DFT results

At the DFT (r2SCAN) level, Ag at the Σ9 (111)/(-1-15) asymmetric [1-10] tilt boundary of an fcc Cu bicrystal (1 solute atom per 1.00 nm²) (remark: not checked against measurements) shows a free-surface segregation energy, ΔE$_{seg}$^FS, relative to substitutional solute in bulk Cu, for the lowest-energy site on either fracture surface (negative = segregation favored) of -0.77 eV.